Computed values

| compound | symmetry | functional | result |
|---|---|---|---|
| Ga<sub>3</sub>BN<sub>2</sub>P<sub>2</sub> | P3m1, #156 | PBEsol | heat of formation -0.30 eV/atom |
| Al<sub>2</sub>Ag<sub>3</sub>Cu<sub>3</sub>Ni<sub>2</sub> | Pm, #6 | PBEsol | D(E) averaged from about 0.2 eV below to about 0.2 eV above E<sub>F</sub> 0.552 states/eV per atom; spin polarization P close to the Fermi level -11.33 %; largest on-site spin moment 0.152 μB |
| Li<sub>3</sub>NiBa<sub>2</sub>Si<sub>2</sub> | P3m1, #156 | r2SCAN+rVV10 | calculated electronic band gap 0.00 eV |
| C7H6P2 | P21 | DSH | calculated electronic band gap 4.23 eV |